DFT results

With transition-state theory on rev-vdW-DF2//r2SCAN+rVV10 (no better than guessing on published processes), we obtain for the initial uptake of tetrakis(dimethylamido)hafnium after the inhibitor butanethiol (100 Pa; a layer with a one-molecule gap in each cell wherever it stays) on Si0.5Ge0.5(100)-(2×1), with one H on each dimer atom versus amorphous HfO2 with 6.7 OH per nm² (precursor at 10 Pa) (remark: this method missed its lab check on sticking probabilities; first steps on ideal surfaces, not a film's selectivity; one patch of a glass that a learned potential made; the limits are for a further step that takes 1 s or no time; this approach missed its lab check on selectivity; uptake on H-terminated SiGe may be too low; uptake on HfO2 is rough) a lower bound on log10 S at 150 °C (S being the uptake rate on H-terminated SiGe divided by that on HfO2) of -3.0, a lower bound on log10 S at 250 °C (S being the uptake rate on H-terminated SiGe divided by that on HfO2) of -3.7, a log10 uptake rate ratio (H-terminated SiGe over HfO2, 150 °C, upper bound) of -2 and a log10 uptake rate ratio (H-terminated SiGe over HfO2, 250 °C, upper bound) of -1.